α-NbO2 (space group I41/a), at 1.5 GPa; DFT-PBEsol (remark: without LO-TO splitting); maximum zone-center phonon frequency (no LO-TO splitting) 757 cm⁻¹
CuInBr$_4$ (space group C2/m); optB88-vdW (remark: without LO-TO splitting); maximum zone-center phonon frequency (no LO-TO splitting) 199 cm⁻¹
Cu₂ZnGeS₄ (space group No. 40); MACE-MPA-0 (machine-learned potential) (remark: without LO-TO splitting); maximum zone-center phonon frequency (no LO-TO splitting) 351 cm⁻¹
Li2GeI4 (space group I4/mmm); BEEF-vdW (remark: without LO-TO splitting); maximum zone-center phonon frequency (no LO-TO splitting) 312 cm⁻¹
Ta$_2$Nb$_3$ (space group I4/mmm); HSEsol (remark: without LO-TO splitting); maximum zone-center phonon frequency (no LO-TO splitting) 208 cm⁻¹
V$_7$Pd$_9$ (space group I4/mmm); MACE-MPA-0 (machine-learned potential) (remark: without LO-TO splitting); maximum zone-center phonon frequency (no LO-TO splitting) 223 cm⁻¹
KSrGeO3F (space group P-6m2); DFT (LDA) (remark: without LO-TO splitting); maximum zone-center phonon frequency (no LO-TO splitting) 857 cm⁻¹
MgTiN$_2$ (space group I$\bar{4}$2d); DFT-r2SCAN (remark: without LO-TO splitting); maximum zone-center phonon frequency (no LO-TO splitting) 778 cm⁻¹